Crystal	Symmetry	System	Functional	Result	observed
monoclinic SiSn	#5	-	hybrid DFT (HSE06)	lattice constant a 13.20 Å; lattice constant b 5.978 Å; lattice constant c 9.406 Å; density 4.592 g/cm³; mean distance to the nearest neighbour 2.495 Å; β of the conventional cell 134.3 °	-
monoclinic MnIr<sub>2</sub>Ga<sub>4</sub>	#12	-	DFT (PBEsol)	lattice constant a 7.317 Å; lattice constant b 4.219 Å; lattice constant c 7.164 Å; density 11.47 g/cm³; mean distance to the nearest neighbour 2.522 Å; mean distance from Mn to its 14 nearest neighbours 2.758 Å	-
rhombohedral Ba<sub>4</sub>PtO<sub>6</sub>	#167	-	hybrid DFT (HSE06)	lattice constant a 10.23 Å; lattice constant c 12.65 Å	a = 10.21, c = 12.617 Å (K4CdCl6 type)
orthorhombic Rb<sub>2</sub>Cu<sub>2</sub>TiTe<sub>4</sub>	#21	Se<sub>Te</sub> defect, 1 of 16 replaced	hybrid DFT (HSE06)	lattice constant a 6.186 Å; lattice constant b 14.74 Å; lattice constant c 6.181 Å; mean distance from the doped site to its 3 nearest neighbours 2.461 Å; change in volume per atom -0.900 %	-
tetragonal Rh<sub>4</sub>Cu<sub>5</sub>	#139	-	DFT (r2SCAN)	lattice constant a 7.863 Å; lattice constant c 3.675 Å	-
rhombohedral Zr<sub>3</sub>TaWC<sub>5</sub>	#160	-	DFT (r2SCAN)	lattice constant a 3.244 Å; lattice constant c 39.61 Å	-
Pt2SSeTe2	P-3m1	As substituting for S, 1 in 6	r2SCAN+D3(BJ)	lattice constant a 3.871 Å; lattice constant c 20.11 Å; mean distance from the doped site to its 3 nearest neighbours 2.523 Å; change in volume per atom 0.588 %	-
trigonal Cd<sub>6</sub>STe<sub>5</sub>	#156	As<sub>Te</sub> defect (site 1 of 5), 1 of 15 replaced	DFT (r2SCAN)	lattice constant a 4.521 Å; lattice constant c 22.42 Å; mean distance from the doped site to its 4 nearest neighbours 2.592 Å; change in volume per atom -1.357 %	-